DFT results

PBEsol on HSE06 geometries run on hafnium dioxide (space group Pca21), La_Hf defect, charge 0, spin 1/2, about C1 symmetry, nucleus: O with 3 Hf at 2.04 to 2.14 Å, 4.55 Å from the atom with the most spin (remark: a lower, rearranged state exists; the electron may be partly the host's own) finished: isotropic part of the ¹⁷O hyperfine tensor = -1.95 MHz, axial component of the ¹⁷O hyperfine tensor, (A∥ − A_iso)/2 = -5.66 MHz, electric quadrupole interaction constant eQV_zz/h of O-17 = 1.16 MHz, local spin population from Voronoi analysis = 0.035 electrons